DFT results

1. GaNiTi$_4$N$_2$ (space group P-6m2), -1% uniaxial deformation along [1-100]: PBEsol+DMFT highest long-lived on-site d-electron moment in the paramagnetic (PM) phase 0.126 μ_B, largest instantaneous d-shell magnetic moment 1.549 μ_B, QP mass enhancement 1.220
2. GaNi$_2$Fe (space group P4/mmm): PBEsol+DMFT highest long-lived on-site d-electron moment in the paramagnetic (PM) phase 2.102 μ_B, largest instantaneous d-shell magnetic moment 2.444 μ_B
3. TcF$_6$ (technetium(VI) fluoride) (space group R-3): PBEsol+DMFT highest long-lived on-site d-electron moment in the paramagnetic (PM) phase 0.868 μ_B, largest instantaneous d-shell magnetic moment 1.648 μ_B
4. Al$_2$Mn$_3$PdZr$_2$ (space group P3m1), -0.8% biaxial strain parallel to (10-10): PBEsol+DMFT highest long-lived on-site d-electron moment in the paramagnetic (PM) phase 2.722 μ_B, largest instantaneous d-shell magnetic moment 3.090 μ_B
5. Cu2PbS2Te (space group Imm2), at 0.5 GPa: PBEsol+DMFT highest long-lived on-site d-electron moment in the paramagnetic (PM) phase 0.020 μ_B, largest instantaneous d-shell magnetic moment 0.439 μ_B, QP mass enhancement 1.009
6. Au$_3$Co$_3$Fe (space group Cm): PBEsol+DMFT highest long-lived on-site d-electron moment in the paramagnetic (PM) phase 2.485 μ_B, largest instantaneous d-shell magnetic moment 2.731 μ_B
7. TiNb3Co8Al4 (space group Pm-3m): PBEsol+DMFT highest long-lived on-site d-electron moment in the paramagnetic (PM) phase 0.504 μ_B, largest instantaneous d-shell magnetic moment 1.705 μ_B, QP mass enhancement 1.933
8. NiCoFe$_{14}$ (space group I4/mmm): PBEsol+DMFT highest long-lived on-site d-electron moment in the paramagnetic (PM) phase 1.849 μ_B, largest instantaneous d-shell magnetic moment 2.374 μ_B
9. Al$_3$CuPtNi (space group Pmm2): PBEsol+DMFT highest long-lived on-site d-electron moment in the paramagnetic (PM) phase 0.253 μ_B, largest instantaneous d-shell magnetic moment 0.990 μ_B, QP mass enhancement 1.427
10. TaCrMg$_2$N$_4$ (space group P2/m), +1.5% uniaxial deformation along [100]: PBEsol+DMFT highest long-lived on-site d-electron moment in the paramagnetic (PM) phase 2.854 μ_B, largest instantaneous d-shell magnetic moment 3.076 μ_B
11. WNbCr$_2$N$_4$ (space group P3m1), -0.8% biaxial strain parallel to (0001): PBEsol+DMFT highest long-lived on-site d-electron moment in the paramagnetic (PM) phase 0.582 μ_B, largest instantaneous d-shell magnetic moment 2.018 μ_B, QP mass enhancement 1.351
12. CoFe$_8$ (space group I4/mmm): PBEsol+DMFT highest long-lived on-site d-electron moment in the paramagnetic (PM) phase 2.016 μ_B, largest instantaneous d-shell magnetic moment 2.471 μ_B
13. GaIr$_4$Mn$_3$ (space group Pmmm), -1.6% biaxial strain parallel to (001): PBEsol+DMFT highest long-lived on-site d-electron moment in the paramagnetic (PM) phase 2.742 μ_B, largest instantaneous d-shell magnetic moment 3.127 μ_B
14. GaPtCo$_2$Ge (space group Amm2), P = 6 GPa: PBEsol+DMFT highest long-lived on-site d-electron moment in the paramagnetic (PM) phase 0.760 μ_B, largest instantaneous d-shell magnetic moment 1.567 μ_B, QP mass enhancement 2.284
15. YInRu2O7 (space group Imma): PBEsol+DMFT (remark: not the ground state) highest long-lived on-site d-electron moment in the paramagnetic (PM) phase 1.713 μ_B, largest instantaneous d-shell magnetic moment 2.098 μ_B
16. Y2Mn3FeSi4 (space group P-4m2), +3% shear strain between [001] and [110]: PBEsol+DMFT highest long-lived on-site d-electron moment in the paramagnetic (PM) phase 1.991 μ_B, largest instantaneous d-shell magnetic moment 2.584 μ_B
17. RuOsZr$_8$ (space group P-1): PBEsol+DMFT highest long-lived on-site d-electron moment in the paramagnetic (PM) phase 0.075 μ_B, largest instantaneous d-shell magnetic moment 1.485 μ_B, QP mass enhancement 1.011
18. MnGaLi$_2$Se$_4$ (space group P2/m): PBEsol+DMFT highest long-lived on-site d-electron moment in the paramagnetic (PM) phase 3.996 μ_B, largest instantaneous d-shell magnetic moment 4.111 μ_B
19. A15 AuV$_3$ (space group Pm-3n): PBEsol+DMFT highest long-lived on-site d-electron moment in the paramagnetic (PM) phase 0.539 μ_B, largest instantaneous d-shell magnetic moment 1.996 μ_B, QP mass enhancement 1.524
20. CoLiRbSe$_2$ (space group I-4m2): PBEsol+DMFT (remark: not the ground state) highest long-lived on-site d-electron moment in the paramagnetic (PM) phase 2.041 μ_B, largest instantaneous d-shell magnetic moment 2.192 μ_B
21. Zn$_3$Co$_2$Ti (space group Cmmm), in the MnCo$_2$Zn$_3$ lattice: PBEsol+DMFT highest long-lived on-site d-electron moment in the paramagnetic (PM) phase 0.317 μ_B, largest instantaneous d-shell magnetic moment 1.691 μ_B, QP mass enhancement 1.465
22. Mn3GeTe4 (space group I-42m), on the lattice of Cu3GeTe4: PBEsol+DMFT highest long-lived on-site d-electron moment in the paramagnetic (PM) phase 4.613 μ_B, largest instantaneous d-shell magnetic moment 4.655 μ_B
23. Au$_4$CoY$_5$ (space group P4/mmm): PBEsol+DMFT highest long-lived on-site d-electron moment in the paramagnetic (PM) phase 0.727 μ_B, largest instantaneous d-shell magnetic moment 1.586 μ_B, QP mass enhancement 1.527
24. Ni$_7$Mn (space group Cmmm), in the MnPd$_7$ lattice: PBEsol+DMFT highest long-lived on-site d-electron moment in the paramagnetic (PM) phase 4.063 μ_B, largest instantaneous d-shell magnetic moment 4.139 μ_B